compound & space group & method & energy of formation [eV/atom] \\
\hline
GeNb2O6 & #146 & MACE-MPA-0 (machine-learned potential) & -2.4 \\
yttrium indium aluminum oxide (YIn2AlO6) & #146 & SevenNet-l3i5 (machine-learned potential) & -2.4 \\